First-principles data

Within r2SCAN, ordered Li2Mg0.5Cd0.5CoN2 [Pm, no. 6] (remark: not the ground state; doubtful: the cell and its end members may not have kept one structure) is found to have a mixing energy relative to Li2MgCoN2 and Li2CdCoN2 in the R3m structure of -8.009 meV atom⁻¹.